Calculated properties

Formula & Space group & System & Functional & Remark & Calculated band gap [eV] & measured \\
\hline
ZrVS₃Se & Pm & under uniaxial strain of -0.75% in the [010] direction & r2SCAN+rVV10 & - & 0.00 & - \\
CuO₂F & C222₁ & -1% (001) biaxial strain & vdW-DF-C09 & - & 0.00 & - \\
NpAlGa & P6/mmm & +2.4% (0001) biaxial strain & HISS & - & 0.00 & - \\
Cu₂HgPbSe₂Te₂ & C2 & under uniaxial strain of -3% in the [001] direction & HSE06 & - & 0.00 & - \\
BClBrI & P2₁/m & +0.5% (010) biaxial strain & evGW0@r2SCAN & - & 6.70 & - \\
BiAs₃Se₆ & P2₁/m & +0.75% (001) biaxial strain & PBEsol & - & 0.48 & - \\
BaGe₂Te₃ & P3̄m1 & in the BaSn₂Te₃ lattice & B1WC & - & 1.53 & - \\
CoPt₄Zn & P4/mmm & - & HSE06 & - & 0.00 & - \\
C4H10 & P21/c & -2.4% biaxial strain in the (001) plane & HSE06+D3 & - & 8.51 & - \\
In2Al3PAs4 & Imm2 & - & GW (G0W0@r2SCAN) & - & 1.97 & - \\
MgCdSeTe & R3m & -2% (101̄0) biaxial strain & GLLB-SC & - & 2.18 & - \\
ScAlO3 & R-3c & - & DD-PBE0 & - & 6.19 & - \\
Ti₅Sn & Cmmm & - & HISS & - & 0.00 & - \\
Cu₂HgSnS₃Te & Cm & strained +5.4% in shear between [001] and [010] & mBEEF & doubtful: so small a gap may close between the k-points & 0.04 & - \\
Au4Sn & I4/m & - & HISS+SOC & - & 0.00 & - \\
La₂YIn₃S₆ & C2/m & - & MVS & - & 1.51 & - \\
In3Ga2As5 & C2 & on the lattice of In3Ga2P5 & r²SCAN & - & 1.05 & - \\
Rh₂CoNiAl₄ & P4mm & - & HSE12 & - & 0.00 & - \\
P₄SO₆ & P2₁/c & at a pressure of 2 GPa & RS-DDH & - & 5.07 & - \\
TiPt₂Se₆ & C2/m & in the ZrPt₂Se₆ lattice & HSE06 & - & 0.89 & - \\
Rb₂CuBr₇ & I4/mmm & - & GW (G0W0@PBE) & - & 1.78 & - \\
CaSnCl₄ & C2/m & +3.6% (100) biaxial strain & WC & - & 2.79 & - \\
CuOF & C2/m & - & r²SCAN & - & 0.00 & - \\
Nb₃VSe₁₀ & Pm & - & HSE06+D3(BJ) & - & 0.34 & - \\
Ti2Rh4Ni2B & I4/mmm & - & PBEsol+SOC & - & 0.00 & - \\
TiSi₂O₆ & C2 & - & HSEsol & - & 6.01 & - \\
TaCr₃S₈ & R3̄m & moments aligned ↑↑↓ & PBEsol+SOC & - & 0.00 & - \\
Ge₆S₂SeTe₃ & C2/m & - & r2SCAN0 & doubtful & 1.14 & - \\
dimanganese boride & I4/mcm & under uniaxial strain of -3% in the [100] direction & BEEF-vdW & - & 0.00 & unstrained Mn2B (phase not stated): band gap 0 eV (a metal, no gap) \\
Zn₄HfGeO₈ & C2/m & - & LDA & - & 1.48 & - \\
Pu₂Pt₂Ga & P4/mbm & - & r²SCAN & not the ground state & 0.00 & - \\
CaAg₂Ge₂ & I4/mmm & +1.5% (001) biaxial strain & r²SCAN & - & 0.00 & - \\